DFT results

Hf₂CN₄ (P3̄m1), (112̄0) slab, 7.0-Å-thick slab by optB88-vdW -> EA 3.2 eV
Ta3B4 (Immm), O substituting for B (9-fold site), 1 in 20 by DFT (r2SCAN) -> a 3.138 Å, unit cell dimension b 3.260 Å, unit-cell parameter c 14.22 Å, mean dopant–neighbour distance over the 2 closest atoms 2.082 Å, relative change in volume per atom 0.797 %
Co₃Si (I4/mmm), (1 0 0) slab, 5.3-Å-thick slab by BLYP -> work function 4.2 eV
NiCaGe (P4/nmm), In_Ge center, 1-in-8 replacement by hybrid DFT (HSE06) -> substitution energy E_sub 0.4 eV